Calculated properties

## (112̄0)-oriented FePt₂Au surface (R3̄m, #166), 6.9 Å slab
r2SCAN+rVV10 results
work function Φ: 4.89 eV